HCoOCl (P63mc), Fe substituting for Co, 12.5% Fe | PBEsol+DMFT | largest persistent d-electron local moment in the paramagnet 3.866 Bohr magnetons | largest instantaneous d-shell magnetic moment 3.883 Bohr magnetons
Co2AuS4 (cobalt gold sulfide) (I4_1/amd), manganese-on-gold substitution, 1 in 4 | PBEsol+DMFT | largest persistent d-electron local moment in the paramagnet 3.966 Bohr magnetons | largest instantaneous d-shell magnetic moment 4.072 Bohr magnetons
Ir2CuO6 (P42/mnm) | PBEsol+DMFT | largest persistent d-electron local moment in the paramagnet 0.349 Bohr magnetons | largest instantaneous d-shell magnetic moment 0.919 Bohr magnetons
Pt2Ni3 intermetallic (I4/mmm), (110)-oriented surface, 5.7 Å film | PBEsol+DMFT | largest persistent d-electron local moment in the paramagnet 0.711 Bohr magnetons | largest instantaneous d-shell magnetic moment 1.060 Bohr magnetons | quasiparticle mass renormalisation 2.483
iron monoaluminide (Pm-3m), niobium-on-aluminum substitution, 1 in 16 | PBEsol+DMFT | largest persistent d-electron local moment in the paramagnet 0.659 Bohr magnetons | largest instantaneous d-shell magnetic moment 1.748 Bohr magnetons
inverse Heusler CoFe2Ge, copper-on-cobalt substitution, 12.5% Cu | PBEsol+DMFT | largest persistent d-electron local moment in the paramagnet 2.456 Bohr magnetons | largest instantaneous d-shell magnetic moment 2.680 Bohr magnetons
bcc elemental iron | PBEsol+DMFT | largest persistent d-electron local moment in the paramagnet 1.912 Bohr magnetons | largest instantaneous d-shell magnetic moment 2.426 Bohr magnetons
ZrTiAs (I4/mmm) | PBEsol+DMFT | largest persistent d-electron local moment in the paramagnet 0.217 Bohr magnetons | largest instantaneous d-shell magnetic moment 1.644 Bohr magnetons | quasiparticle mass renormalisation 1.201